Calculated properties

With HSE03+SOC, we obtain for Zn2PtTa(110) surface (space group P4mm) (6.0 Å thick layer) a density of states within about 0.2 eV of the Fermi energy of 0.417 states/eV per atom. Calculations on the Sb(Se) defect in AgYBaSSe2 (space group Cmcm) (1/12 substitution) with r²SCAN yield a lattice parameter a of 4.256 Å, a b-axis lattice constant of 14.08 Å, a cell parameter along the c axis of 10.55 Å, an average distance from the dopant site to its 3 nearest neighbors of 2.975 Å and a relative variation of the volume per atom of 0.952 %. With HSE06, we obtain for Nb10Ti(001) surface (space group C2/m) (18.5 Å thick layer) a calculated energy gap of 0.00 eV. Calculations on PtPdAgGa (space group P4mm) with HISS yield an elastic stiffness constant C33 of 191.3 GPa, an elastic stiffness constant C44 of 67.76 GPa and a Poisson's ratio (Voigt–Reuss–Hill average) of 0.339. With r²SCAN, we obtain for the Fe(Ni) defect in GaNiRuV (space group I-4m2) (1/8 substitution) a substitution energy E_sub of 0.40 eV. With r²SCAN, we obtain for In4Rh5Zr(110) surface (space group P4/mmm) (9.2 Å thick layer) a mean nearest-neighbour (NN) spacing of 2.707 Å, a film thickness (nucleus to nucleus) of 7.375 Å and a shortest interatomic contact of 2.621 Å. With HISS, we obtain for the (100) surface of CaRuSn (space group P4/nmm) (11.3 Å film) a vacuum work function of 3.60 eV. With vdW-DF2, we obtain for a sheet of Nb2WMo2S10 (space group Cm) (1 layer) (remark: doubtful: it includes the strain energy of another functional's geometry) an E_form of -0.96 eV/atom. With OFR2, we obtain for Mo substituting for Zr in Sr2ZrAlO6 (space group Fm-3m) (1 in 4) a density of states within about 0.4 eV of the Fermi energy of 0.327 states/eV per atom. Calculations on the As(Mg) defect in magnesium metasilicate perovskite (1/8 substitution) with WC yield a net spin magnetic moment per cell of 1 μB and a largest atomic spin magnetic moment of 0.199 μB. With HSEsol, we obtain for Cd2MgSe3(010) surface (space group Imm2) (6.4 Å thick layer) a calculated lowest direct bandgap of 2.727 eV. Calculations on LiNaB12C2 (space group Pm) with WC (remark: doubtful: it includes the strain energy of another functional's geometry) yield an E_form of -0.16 eV/atom. Calculations on Al6Cu2CoRh (space group P3m1) with r²SCAN yield a lattice parameter a of 4.073 Å and a cell parameter along the c axis of 10.06 Å. Calculations on Ti5ReMo2 (space group Pmm2) with BLYP yield a density of states within about 0.4 eV of the Fermi energy of 1.398 states/eV per atom. Calculations on the V(As)× defect (next to 3 Al, 1 As and 1 In) in AlInAs2 (space group Amm2) (48 atoms per supercell) with HSEsol yield a density of states within about 0.4 eV of the Fermi energy of 0.255 states/eV per atom. Calculations on a neutral Cu vacancy in LaCu4Al8 (space group Immm) (26-atom cell) with HSE06 yield a density of states within about 0.4 eV of the Fermi energy of 0.227 states/eV per atom.